DFT results

HSE06 hybrid DFT gives the Ca–vacancy complex (Ca_Al–V_N) in wurtzite AlN (net spin 1 μB at charge +1 and 0 μB at charge 0) (remark: such values missed their lab check) an emission width at 0 K (electron capture at charge +1) of 0.51 eV.
harmonic transition-state theory on optB88-vdW//rev-vdW-DF2 predicts that the dissociation of adsorbed CH₃CHCH₃ into adsorbed CH₃CHCH₂ and H on the N/Ti-terminated TiN(100) surface (remark: the same calculation in rev-vdW-DF2 missed its lab check on barriers) has a log10 of the forward rate constant in s⁻¹ (200 °C) of 1.7, a log10 of the forward rate constant in s⁻¹ (300 °C) of 3.7, a log10 of the forward rate constant in s⁻¹ (400 °C) of 5.2 and a log10 of the backward rate constant in s⁻¹ (300 °C, per site at unit coverages) of 8.0.
r2SCAN meta-GGA predicts that a native B interstitial (Bᵢ) in cubic BN (net spin 0 μB at charge +3 and 1 μB at charge +2) (remark: one charge is never the lowest (negative U); one vibration describes it poorly; from an extrapolated curve; such values missed their lab check) has a Huang Rhys factor (charge +2, from the geometry of charge +3) of 32.
HSE06 hybrid DFT predicts that substitutional Er on the Al site (Er_Al) in Al₇BN₈ [No. 8] (an ordered alloy, on the 4b site with 4 N neighbours at a mean 1.90 Å) (remark: this charge state isn't settled) has a distance from the Er atom to its nearest neighbour, N (charge -2) of 2.17 Å and a displacement of the Er atom from the lattice site (charge -2) of 0.17 Å.
r2SCAN meta-GGA predicts that S-doped BAs (F-43m, 3.12% of As sites substituted, 1.1×10²¹ cm⁻³) (periodic array of neutral dopants, at the undoped r2SCAN lattice, no spin-orbit coupling) (remark: not checked against measurements) has a dopant scattering potential for electrons (rms matrix element times cell volume, between states 0.66 Å⁻¹ apart and 0.01 eV from the band edge) of 16 eV Å³.
ωB97M-V/SMD//B3LYP-D4 predicts that the Ta₂O₅ model cluster TaO(OH)₂-OTaO(OH)₂ at the first transition state of its tantalum–oxygen bond cleavage by HF in aqueous medium (4 further explicit waters, etchant at 1 mol/L, a path on which the metal first binds the new group; at this point: Ta-F forms and H transfer) has a Ta-O Wiberg bond order (bond to the leaving group) of 0.85, an intrinsic atomic orbital charge on the central Ta of 2.03 e, an intrinsic atomic orbital charge on the leaving O of -0.79 e and a Ta-F Wiberg bond order (forming bond) of 0.03.
PW6B95-D3(BJ)//ωB97X-D3(BJ) predicts that the vapor-phase conversion of SnCl₄ and Ga(CH₃)₃ into Sn(CH₃)Cl₃ and Ga(CH₃)₂Cl by exchange of ligands (remark: not checked against measurements) has an activation enthalpy at 298 K (from separated reactants, singlet path) of 11.8 kJ/mol.
TASK gives O vacancy with 2 added H atoms near the monoclinic HfO₂(001)/amorphous SiO₂ interface (2.5 Å into the monoclinic HfO2 from interface 1) (remark: one site in one model; a metastable level in HSE06; the same calculation in HSE06 missed its lab check) a transition level above valence band of monoclinic HfO2 (+2/+1) of 4.20 eV, a transition level above valence band of monoclinic HfO2 (+1/0) of 2.13 eV, a transition level above valence band of monoclinic HfO2 (0/-1) of 5.05 eV and a transition level above valence band of monoclinic HfO2 (-1/-2) of 4.83 eV.
r2SCAN+rVV10 predicts that a free-standing (110) slab of monoclinic (P21/c) Hf₀.₅Zr₀.₅O₂ with 8 cation layers (Hf and Zr in alternate planes, with 3 NH3 taken up on each face per 38 Å² cell) (remark: not checked against measurements; some molecules are loosely bound and turn easily; sensitive to the arrangement of H) has a mean cation Bader charge in cation layer 1 (counted from the face with the higher vacuum level) of 2.62 e, a mean cation Bader charge in cation layer 2 (counted from the face with the higher vacuum level) of 2.66 e, a mean cation Bader charge in cation layer 3 (counted from the face with the higher vacuum level) of 2.66 e, a mean cation Bader charge in cation layer 4 (counted from the face with the higher vacuum level) of 2.66 e, a mean cation Bader charge in cation layer 5 (counted from the face with the higher vacuum level) of 2.66 e and a mean cation Bader charge in cation layer 6 (counted from the face with the higher vacuum level) of 2.66 e.
rev-vdW-DF2//r2SCAN+rVV10 predicts that Mo(CO)₆/Si(111):Cl, with each top-layer Si bonded to a single Cl (coverage 0.87 per nm², intact) (remark: not checked against measurements) has an adsorption energy (negative if bound) of -0.28 eV.
r2SCAN meta-GGA gives an O atom (bonded to 2 Ga and 1 Zn; 2.93 Å from the defect) at two interstitial H from a split H2 (charge 0; as one H on metal and a hydroxyl; the metals nearest to either H are Ga at 1.6 Å, Ga at 2.4 Å, Ga at 2.5 Å, Zn at 2.8 Å and Ga at 3.0 Å) in amorphous Ga-Zn oxide (Ga:Zn = 5:1) (remark: such values missed their lab check; a learned potential made the glass) a quadrupole coupling C_Q of ¹⁷O of 4.37 MHz and a field-gradient asymmetry η of 0.65.
r2SCAN ΔSCF on r2SCAN+rVV10 geometries predicts that a surface N atom (bonded to 3 Si; 2.0 Å below the adsorbate-free surface's top heavy atom) beside reacted acetic acid (split into C2H3O2 (on Si) and H (on N)) on bare β-Si3N4(10-10) (coverage 0.76 per nm²) (remark: its lab check passed, but had no case like this; other products may be lower) has a core-level N 1s binding energy (from the vacuum level of the adsorbate-free surface, calibrated to one measured line) of 403.13 eV, a core-level N 1s binding-energy shift (relative to the substrate's own line) of -0.38 eV, an initial-state part of the N 1s shift (relative to the substrate's own line) of -0.38 eV and a final-state (screening) part of the N 1s shift (relative to the substrate's own line) of 0.00 eV.